| compound | symmetry | system | functional | remark | calculated minimum direct band gap [eV] |
|---|---|---|---|---|---|
| Y2GeSiO7 | Cm | +1% biaxial strain in the (010) plane | LDA | - | 4.178 |
| laitakarite (Bi4Se3) | - | - | r2SCAN+rVV10 | doubtful: the gap is so narrow that the bands may be crossed or inverted | 0.106 |
| Sc2Ge2Te5 | P-3m1 | -1.2% uniaxial strain along [0001] | vdW-DF | - | 0.681 |
| Ag2Cu2OS | Cmm2 | - | B3LYP | - | 2.276 |